First-principles data

isolated neutral In–Hf diatomic system, lowest electronic state found, spin-unrestricted; scalar-relativistic MP2 (remark: unlike r2SCAN's); twice the total spin projection (2S_z) at 2.4 Å: 1